DFT results

m-Hf₀.₅Zr₀.₅O₂ (011) slab in vacuum (P21/c, 8 cation layers), alternate-plane Hf/Zr ordering, 1 O_ads (peroxo) per 38 Å² on each side; r²SCAN+rVV10 (remark: not checked against measurements); spacing between cation layers 1 and 2 (counted from the face with the higher vacuum level): 1.339 Å; spacing between cation layers 2 and 3 (counted from the face with the higher vacuum level): 2.227 Å; spacing between cation layers 3 and 4 (counted from the face with the higher vacuum level): 1.514 Å; spacing between cation layers 4 and 5 (counted from the face with the higher vacuum level): 2.157 Å; spacing between cation layers 5 and 6 (counted from the face with the higher vacuum level): 1.518 Å; spacing between cation layers 6 and 7 (counted from the face with the higher vacuum level): 2.202 Å